DFT results

Vanadium-site Rh (site 2 of 3) in Ba2V3O9 in P2_1 (1 of 6 replaced) was studied in PBEsol (remark: doubtful), where its calculated largest energy gap near the Fermi level equals 0.991 eV.
Mo substituting for Zn in wurtzite ZnSe in P63mc (1 in 18) was studied in B1WC (remark: doubtful: a missing or small moment may come from starting with too little spin, or none), where its calculated largest energy gap near the Fermi level equals 1.463 eV, its calculated ε(lowest unoccupied) − ε(highest occupied) equals 0.951 eV, its M_tot per cell equals 0.000 Bohr magnetons and its largest single-site spin moment (m_max) equals 0.001 Bohr magnetons. Experiment gives undoped ZnSe (wurtzite, P63mc) a band gap of 2.8 eV (0 K, direct).
The neutral Rb vacancy in RbAgI2 in I-4m2 (supercell of 36 atoms) was studied in HSE06, where its calculated largest energy gap near the Fermi level equals 3.282 eV and its calculated ε(lowest unoccupied) − ε(highest occupied) equals 0.000 eV.
Within DD-r²SCANH, C-site B in HgZnC4N4Se4 in I-4 (1 of 8 replaced) (remark: doubtful) is found to have a calculated largest energy gap near the Fermi level of 2.358 eV.
Within HSE06, a neutral Ga vacancy (site 1 of 4) in Ga4Al2N5P in Cm (36-atom cell) (remark: doubtful: the moment doesn't fit the electron count, so bands are partly filled on this k-mesh) is found to have a calculated largest energy gap near the Fermi level of 0.690 eV, a calculated ε(lowest unoccupied) − ε(highest occupied) of 0.000 eV, a M_tot per cell of 2 Bohr magnetons and a largest single-site spin moment (m_max) of 0.594 Bohr magnetons.
Ga-site Fe (site 2 of 2) in Ga2Al3BN6 in R3 (1 of 8 replaced) was studied in PBEsol, where its calculated largest energy gap near the Fermi level equals 0.986 eV and its calculated ε(lowest unoccupied) − ε(highest occupied) equals 0.986 eV.
Within HSE06, the neutral P vacancy in Ca3AsP2 in P-62m (supercell of 36 atoms) is found to have a calculated largest energy gap near the Fermi level of 0.651 eV, a M_tot per cell of 1 Bohr magnetons and a largest single-site spin moment (m_max) of 0.035 Bohr magnetons.
The neutral O vacancy (site 10 of 12) in PbBi3Fe3TiO12 in P1 (supercell of 40 atoms) was studied in HSE06 (remark: not the ground state; doubtful), where its calculated largest energy gap near the Fermi level equals 1.024 eV.